| crystal | space group | case | method | result | experiment |
|---|---|---|---|---|---|
| rhombohedral ordered Cd0.8Zn0.2S | R3m, No. 160 | (11-20) face, outermost layer Cd4ZnS5, subsurface Cd4ZnS5, from the bulk band edges | HSE06 | electron affinity 4.32 eV | - |
| tetragonal NbGa2Al | I-4m2, No. 119 | (112) face, outermost layer NbGa2Al, subsurface NbGa2Al | r2SCAN | outward displacement of the outermost Nb atoms relative to the slab centre -0.09 Å; outward displacement of the outermost Al atoms relative to the slab centre 0.01 Å | - |
| orthorhombic Ba2SrAs4 | Fdd2, No. 43 | (010) face, outermost layer BaAs, subsurface SrAs2 | r2SCAN+rVV10 | height of occupied surface states above the valence-band maximum (VBM) 0.19 eV; isotropic part of the surface stress tensor (positive for tension) 0.8 N/m | - |
| CuP2 | P21/c | - | r2SCAN | heat of formation -0.17 eV per atom | formation enthalpy = -121 kJ/mol (298.15 K) |
| orthorhombic holmium nickelate | Pnma, No. 62 | (121) face, outermost layer 4 O, subsurface O | r2SCAN | isotropic part of the surface stress tensor (positive for tension) 2.4 N/m | - |
| orthorhombic rubidium tetrathiomolybdate | Pnma, No. 62 | (100) face, outermost layer RbS2, subsurface S, half a plane of Mo and Rb | r2SCAN+rVV10 | γ_surf 0.34 J/m^2 | - |
| wurtz-kesterite Ag2ZnSiS4 | - | (011) face, outermost layer half a plane of Ag, subsurface S, from the bulk band edges | HSE06 | ionisation energy 6.63 eV | - |
| orthorhombic TcP3 | Pnma, No. 62 | (011) face, outermost layer P, subsurface TcP2, from the bulk band edges | r2SCAN | ionisation energy 4.89 eV | - |